First-principles data

r2SCAN ΔSCF gives an In atom (neighbours O at 2.07, 2.13, 2.18 and 2.19 Å; H at 1.85 Å; nearest metal In at 3.15 Å; 1.85 Å from the defect) at an O vacancy holding two H (charge 0; as two H on metals; the missing O was bonded to 3 In; nearest metals In at 2.0 Å, In at 2.1 Å, In at 2.2 Å, In at 3.3 Å and Zn at 3.3 Å) in amorphous oxide of In and Zn in the atomic ratio 5:1 (remark: not checked against measurements; a learned potential made the glass) an In 3d core-level shift (CLS) from the mean In binding energy in the pristine film of 0.42 eV.
PBEsol ΔSCF on HSE06 geometries gives an In atom (bonded to 4 O at 2.02 to 2.15 Å; 2.9 Å from the defect's centre; 2.5 Å into the amorphous InGa3Zn2O8 from the interface) at an O vacancy with added N (charge +4; spin moment 1 μB; at the interface) in a stack of amorphous HfO2 on amorphous InGa3Zn2O8 (remark: atoms' shifts narrowly missed their lab check; one small model of the interface; the mean of any spin-split line; includes a wider rearrangement of the stack; atoms move off their sites) a core-level shift (CLS) of In 3d from its mean binding energy inside the pristine (defect-free) amorphous InGa₃Zn₂O₈ of 0.65 eV.